First-principles data

At the RPBE//rev-vdW-DF2 level, the elementary step C2* → 2C* on the (110) facet of Mo (remark: not checked against measurements) shows a ΔE<sub>r</sub> (each adsorbed species calculated separately) of 0.35 eV.
According to r2SCAN+rVV10, the etch step (*Si)3SiF + F2(g) → (*Si)2SiF2 + *SiF (F2 breaking the Si-Si back bond) on Si(111) with one H bonded to every outermost Si atom (surface unit cell of 1.15 nm²) (remark: not checked against measurements) has a reaction energy from the separated reactants to the product of -6.90 eV.
At the r2SCAN+rVV10 level, the reaction OH* + EtOH → OEt* + H2O (EtOH = ethanol) on TiN(111) + 1 ML O (next-layer N sites) + 1/3 ML H (on O) (0.93 nm² surface unit cell) (remark: not checked against measurements) shows a ΔE<sub>r</sub> for forming the adsorbed products from the non-interacting reactants of -0.96 eV, an E(separated products) − E(separated reactants) of -0.29 eV and a gaseous product desorption energy of 0.67 eV.
According to ωB97M-V//r2SCAN+rVV10, the reaction N-H* + RuCpEt(CO)2 → N-RuEt(CO)2* + CpH (RuCpEt(CO)2 = dicarbonyl(cyclopentadienyl)(ethyl)ruthenium) at a full inhibitor layer of acetylacetone (enol) (bound by Hacac + NH2* → C5H7O2* + NH3; 3.4 per nm²), less one molecule per cell, on amorphous Si<sub>3</sub>N<sub>4</sub> with surface densities of 4.3 NH<sub>2</sub> and 4.3 NH per nm² (1.16 nm² surface unit cell) (remark: not checked against measurements; its edge-sharing tetrahedra may be unusually reactive; one patch of a glass that a learned potential made; the separated products may be too high; the slab has a lower form) has an E(separated products) − E(separated reactants) of 1.91 eV.